Simulation summary

We ran r²SCAN on cubic zirconium nitride [No. 225] (under uniaxial tension along [100], all other stress components relaxed) (remark: past the first instability in r2SCAN) and found that its length of the most stretched Zr–N bond at 10% tensile strain is 2.522 Å, its length of the most stretched Zr–N bond at 12.5% tensile strain is 2.580 Å and its length of the most stretched Zr–N bond at 15% tensile strain is 2.637 Å.